DFT results

[DFT-HSE06] SnLa4Se2S in I4/mmm: isotropic aggregate VS = 2.487 km/s, Debye temperature (elastic) = 266.9 K
[DFT-PBEsol] La3KCs2TeSe5 in Cm: isotropic aggregate VS = 1.891 km/s, Debye temperature (elastic) = 191.4 K
[DFT-PBEsol] InNi2PdCo in P3m1: isotropic aggregate VS = 2.009 km/s, Debye temperature (elastic) = 278.7 K
[DFT-PBEsol] Sn2SrBaN4 in I-4: isotropic aggregate VS = 2.217 km/s, Debye temperature (elastic) = 285.8 K
[Stillinger-Weber (force field)] Hg3CdZnSTe4 in Cm: isotropic aggregate VS = 1.571 km/s, Debye temperature (elastic) = 167.6 K
[PET-OMat-S (machine-learned potential)] Ba4AsBrCl4 in Cm: isotropic aggregate VS = 1.687 km/s, Debye temperature (elastic) = 165.5 K
[DFT-PBEsol] calcium diphosphate (Ca2P2O7) in C2/m: isotropic aggregate VS = 3.904 km/s, Debye temperature (elastic) = 551.8 K
[DFT-r2SCAN] Mn6SiGe2 in P-62m: isotropic aggregate VS = 3.148 km/s, Debye temperature (elastic) = 435.9 K
[DFT-PBEsol] Al3SbAs2 in I-4m2: isotropic aggregate VS = 2.996 km/s, Debye temperature (elastic) = 340.2 K
[MACE-MPA-0 (machine-learned potential)] AgCuY2Se4 in Cm: isotropic aggregate VS = 1.882 km/s, Debye temperature (elastic) = 213.1 K
[DFT-PBEsol] Al6PAs2Sb3 in P3m1: isotropic aggregate VS = 2.958 km/s, Debye temperature (elastic) = 333.2 K
[DFT-HSE06] Al2PtIr2FeTi2 in P-4m2: isotropic aggregate VS = 3.016 km/s, Debye temperature (elastic) = 413.8 K
[DFT-PBEsol] VAlNaO4 in I-4: isotropic aggregate VS = 2.616 km/s, Debye temperature (elastic) = 356.2 K
[DFT-PBEsol] Al2STe2 in Imm2: isotropic aggregate VS = 2.075 km/s, Debye temperature (elastic) = 224.3 K
[DFT-PBEsol] Ca2SiGeO6 in Fm-3m: isotropic aggregate VS = 5.483 km/s, Debye temperature (elastic) = 846.0 K
[DFT-PBEsol] La3ZnCdSn2 in Imm2: isotropic aggregate VS = 1.934 km/s, Debye temperature (elastic) = 210.5 K
[DFT (LDA)] Al2PAs in P21/m: isotropic aggregate VS = 3.618 km/s, Debye temperature (elastic) = 428.7 K, orientationally averaged effective hole mass (harmonic average) = 0.206 m_0
[DFT-PBEsol] RbSrCaO6I in R3: isotropic aggregate VS = 2.602 km/s, Debye temperature (elastic) = 342.2 K
[DFT-PBEsol] AuKCsAs in Ama2: isotropic aggregate VS = 1.093 km/s, Debye temperature (elastic) = 114.8 K
[DFT-PBEsol] Co4Nb3TaGe4 in P-43m: isotropic aggregate VS = 3.424 km/s, Debye temperature (elastic) = 460.6 K
[DFT-PBEsol] K5AuCl4 in C2/m: isotropic aggregate VS = 1.776 km/s, Debye temperature (elastic) = 186.3 K
[MACE-MPA-0 (machine-learned potential)] AuNbTa3 in Cm: isotropic aggregate VS = 1.804 km/s, Debye temperature (elastic) = 231.3 K
[MACE-MPA-0 (machine-learned potential)] Ta6V2CrCo3 in Immm: isotropic aggregate VS = 2.277 km/s, Debye temperature (elastic) = 310.8 K
[EAM (force field)] AuCuPd8 in Cmmm: isotropic aggregate VS = 1.928 km/s, Debye temperature (elastic) = 264.7 K
[DFT-PBEsol] WYN3 in Pm: isotropic aggregate VS = 2.472 km/s, Debye temperature (elastic) = 336.3 K
[PET-OMAD-S (machine-learned potential)] NbTaMg4N6 in C2: isotropic aggregate VS = 3.705 km/s, Debye temperature (elastic) = 534.7 K
[DFT-PBEsol] Al10ReMn in Imm2: isotropic aggregate VS = 3.790 km/s, Debye temperature (elastic) = 515.3 K
[PET-MAD-S 1.6 (machine-learned potential)] PdCu5Ir4 in P2/m: isotropic aggregate VS = 2.608 km/s, Debye temperature (elastic) = 366.1 K
[DFT-PBEsol] CoPtHf4 in P4/mmm: isotropic aggregate VS = 1.988 km/s, Debye temperature (elastic) = 253.3 K
[DFT-r2SCAN] BiInRb2IBr5 in P1: isotropic aggregate VS = 1.009 km/s, Debye temperature (elastic) = 97.68 K
[PET-OMat-S (machine-learned potential)] CdZnHgMgTe4 in Cm: isotropic aggregate VS = 1.620 km/s, Debye temperature (elastic) = 166.3 K
[BEEF-vdW] Al4Pt4VTa3 in P-43m: isotropic aggregate VS = 2.514 km/s, Debye temperature (elastic) = 317.6 K